DFT results

rev-vdW-DF2 predicts that CH2CHO adsorbed on Pt(111) has a closest C(ads)–Pt(surf) contact of 2.05 Å, a closest O(ads)–Pt(surf) contact of 2.18 Å, a d_C–H of the adsorbed species of 1.11 Å, an internal C-C bond length of the adsorbate of 1.47 Å and a d_C–O of the adsorbed species of 1.24 Å.
rev-vdW-DF2 predicts that cyclo[CCHCHCHCH] adsorbed on Si-terminated PtSi(011) (axes b < a < c) precovered with 12.7 Pt per nm² (1.58 nm² cell) (remark: the surface itself rearranges; the layer rearranges into a lower form than its reference; an adsorbed state may be short-lived; the layer is metastable) has a closest C(ads)–Pt(surf) contact of 2.07 Å, a longest C–C bond in the adsorbed species of 1.49 Å and a d_max(C-H) within the adsorbate of 1.10 Å.